Calculated properties

compound, system, functional, remark, water coverage [H2O per nm²]
(112) surface of tetragonal (P42/nmc) HfO2, "indexed on the primitive cell, with water at a chemical potential of -1.5 eV from a free molecule's energy at 0 K, lowest termination found", r2SCAN+rVV10, not checked against measurements, 5.5
the (101) surface of non-polar orthorhombic (Pbcn) Hf0.5Zr0.5O2, "with water at a chemical potential of -1.5 eV from a free molecule's energy at 0 K, lowest termination found", r2SCAN+rVV10, not checked against measurements, 4.9